{"formula": "NiSiP2", "sg": "P3m1", "case": "(11-20) surface, 6.9 Å film", "xc": "r²SCAN+rVV10", "E_surf [J/m2]": 1.26}
{"formula": "orthorhombic K2PdS2(010)", "sg": "Cmc2_1, No. 36", "case": "17.2 Å thin film", "xc": "r²SCAN+SOC", "remark": "doubtful: it includes the strain energy of another functional's geometry", "E_surf [J/m2]": 0.58}
{"formula": "tetragonal B3N2P(100)", "sg": "I-4m2, No. 119", "case": "8.3 Å thin film", "xc": "r2SCAN meta-GGA", "E_surf [J/m2]": 1.13}
{"formula": "tetragonal IrCoGa2(110)", "sg": "P4/mmm, No. 123", "case": "6.3 Å thin film", "xc": "HISS", "remark": "doubtful: it includes the strain energy of another functional's geometry", "E_surf [J/m2]": 1.08}
{"formula": "tetragonal MgPtIn4(100)", "sg": "I4/mcm, No. 140", "case": "3.4 Å thin film", "xc": "vdW-DF2", "remark": "doubtful: it includes the strain energy of another functional's geometry", "E_surf [J/m2]": 0.31}
{"formula": "RuCo3", "sg": "P-3m1", "case": "(10-10) surface, 4.4 Å film", "xc": "SevenNet-0 (machine-learned potential)", "E_surf [J/m2]": 2.11}
{"formula": "trigonal ordered Cd0.25Zn0.75Se0.5Te0.5(11-20)", "sg": "P3m1, No. 156", "case": "10.5 Å thin film", "xc": "DFT (PBEsol)", "E_surf [J/m2]": 0.19}
{"formula": "tetragonal Cr3Pd2(110)", "sg": "I4/mmm, No. 139", "case": "3.9 Å thin film", "xc": "DFT (PBEsol)", "E_surf [J/m2]": 2.31}
{"formula": "tetragonal Zr4NiZn3(110)", "sg": "P4/mmm, No. 123", "case": "11.5 Å thin film", "xc": "SCAN+rVV10", "remark": "doubtful: it includes the strain energy of another functional's geometry", "E_surf [J/m2]": 1.93}
{"formula": "AlB2-type YB2", "sg": "P6/mmm", "case": "(10-11) surface, 11.4 Å film", "xc": "SG4", "remark": "doubtful: it includes the strain energy of another functional's geometry", "E_surf [J/m2]": 2.01}
{"formula": "orthorhombic Cu2AlTeSe2(100)", "sg": "Cmc2_1, No. 36", "case": "5.9 Å thin film", "xc": "HSE06 hybrid DFT", "remark": "doubtful: it includes the strain energy of another functional's geometry", "E_surf [J/m2]": 0.28}
{"formula": "tetragonal MoRu3Al2(110)", "sg": "P4/mmm, No. 123", "case": "8.4 Å thin film", "xc": "PET-OMAD-S (machine-learned potential)", "E_surf [J/m2]": 2.54}
{"formula": "tetragonal SrCoRuGe2(100)", "sg": "I-4m2, No. 119", "case": "8.2 Å thin film", "xc": "TM", "remark": "doubtful: it includes the strain energy of another functional's geometry", "E_surf [J/m2]": 1.70}
{"formula": "TaCo3", "sg": "I4/mmm", "case": "(100) surface, 7.2 Å film", "xc": "SevenNet-0 (machine-learned potential)", "E_surf [J/m2]": 2.27}
{"formula": "tetragonal Ti3MoCu2(110)", "sg": "P4/mmm, No. 123", "case": "8.9 Å thin film", "xc": "r²SCAN+SOC", "E_surf [J/m2]": 2.08}
{"formula": "L12 MnNi3", "sg": "Pm-3m", "case": "(311) surface, 5.3 Å film", "xc": "MEAM (force field)", "E_surf [J/m2]": 1.93}